RhRuTaO$_6$ (P4$_2$nm)
functional: DFT (r2SCAN)
electron mass m* in the basal (ab) plane: 6.8 m_0
electron effective mass along c: 6.4 m_0

GeIrTe (P2$_1$)
functional: DFT (r2SCAN)
effective mass m$_n$* for electrons 5° away from [10−1]: 0.93 m_0
effective mass m$_n$* for electrons 4° away from [101]: 1.9 m_0
conduction-band effective mass along b: 3.4 m_0